Simulation summary

At the r²SCAN+rVV10 level, Ca2PbSnTe4 (calcium lead tin telluride) [P4/mmm, tetragonal] (remark: without spin-orbit coupling) shows a calculated energy gap of 0.6 eV.
At the r²SCAN+U level, FeCr(PO4)2 [P21/m, monoclinic] shows a calculated energy gap of 2.2 eV.